Calculated properties

compound & space group & functional & mean atomic volume [Å³/atom] \\
\hline
ScZrTe4 & P2/m & r2SCAN meta-GGA & 31.7 \\